Calculated properties

Q: What does r²SCAN+rVV10 give for a vacuum-separated Hf0.5Zr0.5O2 (101) slab containing 8 cation planes and constructed from the non-centrosymmetric orthorhombic structure (space group Pca2_1) (polar axis c, Hf and Zr in alternate planes, with 1 NH3 taken up on each face per 37 Å² cell) (remark: not checked against measurements; it may have no barrier to the lower form; sensitive to the arrangement of H; only metastable; the k-mesh can miss a band edge)?
A: The ionization potential of the positively poled surface is 4.06 eV, the ionization potential (IP) of the negative polar face is 5.95 eV, the χ (P⁺ surface) is 1.50 eV, the χ (P⁻ surface) is 3.39 eV and the theoretical band-gap energy (counting any surface states) is 2.56 eV.